Computed values

| formula | case | theory | remark | log10 of the site-normalized net reaction rate in s⁻¹ at 250 °C, with competing channels neglected | log10 of the site-normalized net reaction rate in s⁻¹ at 400 °C, with competing channels neglected | log10 of the site-normalized net reaction rate in s⁻¹ at 550 °C, with competing channels neglected |
|---|---|---|---|---|---|---|
| amorphous SiO$_2$ surface bearing 4.1 OH groups per nm² | reaction O-H* + MoCl5 → O-MoCl4* + HCl at a full inhibitor layer of (tert-butyl)(dimethylamino)dimethylsilane (bound by SiMe2(tBu)(NMe2) + H* → SiC6H15* + C2H7N; 2.1 per nm²), less one molecule per cell,, surface cell area 1.45 nm², p = 10 Pa | transition-state theory on r²SCAN+rVV10 | not checked against measurements; one patch of a glass that a learned potential made; the slab has a lower form; with estimated vibrations | -1.7 | -1.5 | -1.3 |